Calculated properties

PET-OMat-S (machine-learned potential) gives tetragonal VWSn (I4/mmm) (remark: without LO-TO splitting) a highest zone-center phonon of 269 cm⁻¹.